intermetallic Ti2Nb3Mo4 (P-3m1), (11-22)-oriented surface | r2SCAN+rVV10 | surface energy σ 3.07 J/m²
LiCo(PO4)(OH) (P-1) | r2SCAN+U | atomic volume 8.8 Å³/atom